First-principles data

DFT-r2SCAN gives cubic Cr₂CoGe (space group F4̄3m) (remark: doubtful) an electronic DOS in a window of about ±0.2 eV centered on the Fermi energy of 0.408 states/eV per atom, an average Fermi velocity of 3.705 10⁵ m/s, a spin polarisation of the electronic states near the Fermi level of 87.21 % and a maximum site-projected spin moment of 2.933 μ_B.
DFT-HSE06 gives hexagonal La₂Pt₈NiPd (space group P6̄m2) a calculated band gap of 0.00 eV.
HISS predicts that hexagonal W₃Co₂Al₃ (space group P6̄2m) (+2.4% biaxial strain parallel to (112̄0), zero out-of-plane strain) has a calculated band gap of 0.00 eV.
DFT-PBEsol predicts that monoclinic ordered W₀.₂₅Mo₀.₇₅N (space group C2/m) (+2% axial strain in the [001] direction) has an average volume per atom of 9.9 Å³ per atom.